{"compound": "GaS multilayer of 4 layers stacked AbbA-CaaC-BccB-CbbC", "system": "stacking written from the bottom layer up, anion sites capitalized", "method": "optB86b-vdW", "remark": "not checked against measurements", "lattice constant (fixed at the monolayer value) [angstrom]": 3.592, "out-of-plane potential difference (top minus bottom, in vacuum) [mV]": 30.2, "P_2D (out of plane, positive upward) [pC/m]": 0.267}
{"compound": "diamond cubic Si", "space_group": "Fd-3m", "system": "Au on Si's site next to Te on Si's site, in its lowest form at each charge", "method": "r2SCAN", "remark": "the spin is unsure", "lowest eigenvalue of the elastic dipole tensor in charge state +1, with the Fermi level at the VBM (positive for lattice expansion) [eV]": -0.3, "middle of the three eigenvalues of the elastic dipole P, charge state q = +1, Fermi level pinned at the VBM, P > 0 for expansion [eV]": 14.2, "largest principal elastic dipole component, q = +1, Fermi level referenced to and set at the VBM (positive sign for lattice dilation) [eV]": 15.7}
{"compound": "TaP", "space_group": "I41md", "system": "free-standing 1.14 nm thick (001) film, 8 atomic layers, unlike faces with the top one Ta-terminated, with 9 H atoms/nm² adsorbed in an ordered layer on the top face, 300 K, current along the more conductive in-plane <100> axis", "method": "r2SCAN", "remark": "not checked against measurements", "ballistic conductance per unit width at E − EF = -0.2 eV [G₀/nm]": 8.65, "ballistic conductance per unit width at E − EF = -0.1 eV [G₀/nm]": 7.88, "ballistic conductance per unit width at E − EF = +0.1 eV [G₀/nm]": 5.89, "ballistic conductance per unit width at E − EF = +0.2 eV [G₀/nm]": 5.08}
{"compound": "(101) surface of α-cristobalite SiO2 with 4.9 Q³ silanols/nm²", "system": "band of the rock of CH3 bonded to N (mixed with the antisymmetric deformation of CH3 bonded to N; the 2nd highest in wavenumber of 4 such; one mode per cell) at the reacting site after the step O-SiMe3* + SiH(NMe2)3 → O-SiH(NMe2)2* + SiMe3(NMe2) (earlier: SiMe3(NMe2) binds at O-H and loses NMe2 as HNMe2), 1.6 nm² per periodic cell", "method": "r2SCAN+rVV10", "remark": "such values missed their lab check in r2SCAN+rVV10; the product may have lower forms", "wave number (harmonic) [cm-1]": 1284}
{"compound": "the reactant complex of the gas-phase protolysis Al(C2H5)3 + CH3CH2OH → Al(CH3CH2O)(C2H5)2 + C2H6", "system": "singlet", "method": "r2SCAN-D4//ωB97X-D3(BJ)", "remark": "not checked against measurements", "enthalpy change from the free reactants at 298 K [kJ/mol]": -88.0}
{"compound": "otherwise clean Si(001)-2×1", "system": "reaction GeH3* → GeH2* + H* (decomposition of an adsorbed fragment; the group's H moves to a surface Si atom that is three or more bonds from its site) at the two atoms of one dimer (Si-GeH3 and Ge-H), 2.36 nm² cell", "method": "r2SCAN+rVV10", "remark": "a bare dimer is flat rather than buckled in some state", "r(H-Si), bond formed, in the product geometry [angstrom]": 1.49}
{"compound": "hafnon (hafnium(IV) silicate)", "system": "nitrogen replacing oxygen complexed with aluminum replacing silicon, charge +1, spin 1/2, about C1 symmetry, nucleus: O with 1 Si at 1.60 Å and 2 Hf at 2.13 to 2.33 Å, 2.49 Å from the atom with the most spin", "method": "PBEsol on HSE06 geometries", "remark": "this charge is never the stable one", "¹⁷O isotropic hyperfine coupling constant [MHz]": -6.51, "¹⁷O anisotropic hfi parameter (A∥ − a)/2 [MHz]": -11.6, "nuclear quadrupole coupling constant of ¹⁷O [MHz]": -2.55, "net spin within the atom's Voronoi cell [electrons]": 0.070}
{"compound": "intermediate that forms as HCl cleaves the Ga–N bond of an aqueous Ga(OH)F(H2O)-NHGa(OH)2(H2O) cluster representing GaN", "system": "3 further explicit waters, etchant at 1 mol/L, its parts already together, a path on which the metal first binds the new group; at this point: with the bond whole and a new group other than water on the metal", "method": "B3LYP-D4/C-PCM", "length of the Ga–N bond to the leaving group [angstrom]": 1.952, "internuclear separation R(Ga–Cl) of the new bond [angstrom]": 2.211, "angle θ between the newly formed bond and the bond to the leaving group (LG) [degrees]": 110}
{"compound": "CuAu-type In0.5Ga0.5As", "system": "ruthenium replacing gallium, total magnetization (μB): 0 for q = +1, 1 for q = 0", "method": "DD-r2SCAN + one-dimensional multiphonon theory with HSE06 coupling", "remark": "other routes probably dominate; such values missed their lab check badly, and real capture can be far faster", "direct multiphonon-emission cross section for conduction-band electron capture at 300 K, q = +1 [cm²]": 8.5e-17}
{"compound": "otherwise H-passivated Ge(001)-2×1 surface", "system": "reaction SiF4(g) → SiF3* + F* (dissociative adsorption) at the two atoms of one dimer (bare Ge and bare Ge), in-plane supercell area 2.56 nm²", "method": "RPBE//r2SCAN+rVV10", "remark": "r2SCAN+rVV10 missed its lab check on barriers", "activation barrier from the adsorbed state [eV]": 0.71, "saddle-point energy relative to the separated reactants [eV]": 0.95, "Ea,rev [eV]": 1.04, "Ea,overall (largest energy increase from any state to a later one) [eV]": 0.95}
{"compound": "monatomic nitrogen adsorbed on the (111) facet of Ir after adsorption of ethyl-Cp groups to an areal density of 1.9 nm⁻²", "system": "slab cell with a surface area of 1.61 nm²", "method": "rev-vdW-DF2", "adsorbate net charge from Bader charge analysis [e]": -0.78, "work function change upon adsorption, ΔΦ [eV]": 0.11, "highest harmonic vibrational frequency of the adsorbate [cm-1]": 535}
{"compound": "indium gallium oxide (amorphous, 2 In per 1 Ga)", "system": "In atom (bonded to 5 O; to 6 O without the defect; 3.95 Å from the defect) at an O vacancy holding one H (charge +1; as H on metal; the missing O was bonded to 4 In; nearest metals In at 2.2 Å, In at 2.2 Å, In at 2.5 Å, In at 2.6 Å and Ga at 3.6 Å)", "method": "LAK on r2SCAN geometries", "remark": "such values missed their lab check, which had only other elements; a learned potential made the glass", "indium-115 quadrupolar coupling C_Q [MHz]": -170}
{"compound": "shorted capacitor of polar (Pca21) Hf0.5Zr0.5O2 (001) on Ti-ended TiN(111) and under Ta-ended TaN(111)", "system": "8 cation planes thick, ordered alloy, rock-salt TiN and rock-salt TaN strained to fit the film, abrupt single-domain model, polarization counted from cubic fluorite, at the bottom electrode", "method": "r2SCAN+rVV10", "remark": "this method missed its lab check; an electrode reconstructed; includes any change in the interface's bonding", "n-type Schottky barrier for P away from the electrode relative to P toward it [eV]": 0.67, "effective screening length of the electrodes [angstrom]": 0.054}
{"compound": "Ni(CH2CHCH2)2* dissociation to Ni(CH2CHCH2)(CH2CHCH)* + H* on the (100) face of Ni-terminated δ-Ni2Si, axes chosen so that b < a < c, carrying 13.4 Si per nm²", "system": "slab cell with a surface area of 1.05 nm²", "method": "harmonic transition-state theory on r2SCAN+rVV10//rev-vdW-DF2", "remark": "the same calculation in rev-vdW-DF2 missed its lab check on clean surfaces' barriers; the surface itself rearranges; may be too fast, as any rise to the separated fragments isn't counted", "base-10 logarithm of the forward reaction rate constant in s⁻¹ at 200 °C": -0.1, "base-10 logarithm of the forward reaction rate constant in s⁻¹ at 300 °C": 2.2, "base-10 logarithm of the forward reaction rate constant in s⁻¹ at 400 °C": 3.8, "reactive sticking coefficient at 300 °C (log10)": 0.0}
{"compound": "the reaction Rh(acac)(cod)* → Rh(CH3C(O)CHC(CH2)O)(cod)* + H* on Rh(211) precovered with 7.9 O per nm²", "system": "1.78 nm² cell, acac: acetylacetonate, cod: 1,5-cyclooctadiene", "method": "optB88-vdW//rev-vdW-DF2", "remark": "the same calculation in rev-vdW-DF2 missed its lab check on clean surfaces' barriers; the surface itself rearranges", "energy barrier for the surface reaction from the adsorbed initial state [eV]": 1.47}
{"compound": "HfO2 (amorphous, OH coverage 6.7 nm⁻²)", "system": "reaction O-ZrCl3* + H2O → O-ZrCl2(OH)* + HCl (co-reactant's ligand exchange; following O-H* + ZrCl4 → O-ZrCl3* + HCl; the grafted Zr is bonded to one O and one OH of the surface), A_cell = 1.19 nm²", "method": "transition-state theory on r2SCAN+rVV10", "remark": "this method missed its lab check on barriers; a higher saddle may lie on the way; one patch of a glass that a learned potential made; the barrier may be largely the molecule's release from another site; the products lie above the transition state; the saddle may be that of another motion", "log10 of the rate constant (s⁻¹) for reaction from the adsorbed state at 400 °C": 7.6}
{"compound": "bare amorphous Al2O3", "system": "ligand transfer O* + CF4 → O-CF3* + F*, which hands F to a top Al atom (originally bonded to 3 O), 1.11 nm² cell", "method": "r2SCAN+rVV10", "remark": "one patch of a glass that a learned potential made", "ΔZPE of activation from the adsorbed state [eV]": -0.03, "difference in zero-point vibrational energy between the transition state and the separated reactants [eV]": -0.01, "change in zero-point energy on adsorption, before reaction [eV]": 0.02, "zero-point contribution to the reaction energy, referenced to the separated reactants and taken to the product [eV]": 0.03}
{"compound": "atomic Cl on the Mo/Si-terminated tetragonal MoSi2(110) surface", "system": "chlorine in the energetically favored site, area density 1.9 nm⁻²", "method": "rev-vdW-DF2", "remark": "this method missed its lab check on pure metals", "adsorption energy of Cl referenced to gaseous HCl minus ½ H2, negative if exothermic [eV]": -1.44}
{"compound": "tetragonal strontium titanium trioxide", "space_group": "No. 140", "system": "iridium replacing titanium, charge +1, spin 1, about C1 symmetry, nucleus: O with 1 Ir at 1.96 Å, 1 Ti at 2.00 Å and 2 Sr at 2.65 to 2.75 Å, 1.96 Å from the atom with the most spin, mean of 2 alike", "method": "HSE06", "remark": "some of the distortion may be the host's own", "¹⁷O HFC principal value Aii (lowest in magnitude) [MHz]": 3.09, "intermediate-magnitude principal value of the ¹⁷O hyperfine tensor [MHz]": 4.20, "largest-magnitude principal value of the ¹⁷O hyperfine tensor [MHz]": -13.4, "core contribution to the ¹⁷O Fermi contact term [MHz]": 3.85}
{"compound": "extra Ir atom in borophosphosilicate glass with 3 B and 2 P per 14 Si", "system": "q = 0, ensemble mean over amorphous models, lowest-energy site in each", "method": "r2SCAN", "remark": "this method missed its lab check; the glass is a bond-switching model", "separation of the iridium atom from its closest neighbor [angstrom]": 1.93}
{"compound": "otherwise adsorbate-free GaAs(110) surface", "system": "reaction AsH3(g) + Cl* → AsH2* + HCl(g) (exchange with a surface group; the molecule's H atom bonds to the surface group's Cl atom, and the rest of the molecule stays on the surface) at a surface Ga atom, H adsorbed on a neighbouring As atom, 1.35 nm² slab cell", "method": "r2SCAN+rVV10", "Bader charge of the reacting Ga atom at the transition state [e]": 0.80, "Bader charge of the reacting Cl atom at the transition state [e]": -0.45, "Bader charge of the reacting As atom at the transition state [e]": 0.23, "Bader charge of the reacting H atom at the transition state [e]": 0.31}
{"compound": "gallium zinc oxide (amorphous, 1 Ga per 5 Zn)", "system": "Zn atom (with a share of the trapped electrons; neighbours O at 1.96, 1.99 and 2.07 Å; nearest metal Zn at 2.43 Å; 3.03 Å from the defect) at interstitial H (charge -1; as a hydroxyl; nearest metals Zn at 2.2 Å, Zn at 2.4 Å, Zn at 2.4 Å, Zn at 2.4 Å and Zn at 2.8 Å)", "method": "r2SCAN", "remark": "a learned potential made the glass; it may ionize in a larger cell; metals trap two of the electrons, and in HSE06 such forms are almost never as stable as charge +1; includes a lasting rearrangement of the glass", "ns(defect) − ns(no defect) within the same atom's sphere": 0.08}
{"compound": "planar-constrained hexagonal h-AlN with 16.7% of the cations replaced by Mg and 16.7% by Si", "system": "on a wurtzite-phase (0001) template at +3% epitaxial strain, single quasirandom Al32Mg8Si8N48 supercell", "method": "r2SCAN+rVV10", "remark": "not checked against measurements", "a-axis lattice constant [angstrom]": 3.210, "c-axis length [angstrom]": 4.264}
{"compound": "a shorted capacitor of polar (Pca21) Hf0.5Zr0.5O2 (001) between W(110) electrodes", "system": "8 cation planes thick, ordered alloy, bcc W strained to fit the film, abrupt single-domain model, polarization counted from cubic fluorite, with 1/2 O removed for each outermost cation at its top interface, polarized toward the top interface", "method": "PBEsol on r2SCAN+rVV10 geometries", "remark": "the same calculation in HSE06 missed its lab check", "electron barrier height for polarization directed toward the interface [eV]": 0.96}